According to DFT-r2SCAN, P diffusion along the Σ13 (31-40)[0001] symmetric tilt grain boundary in hcp Ru (remark: this method missed its lab check) has a diffusion barrier of the P_RuV_Ru pair along [0001] of 1.53 eV, a diffusion barrier of the P_RuV_Ru pair along [5-720] of 2.51 eV, an energy barrier for P interstitial or interstitialcy migration along [0001] of 1.54 eV and an energy barrier for P interstitial or interstitialcy migration along [5-720] of 1.91 eV.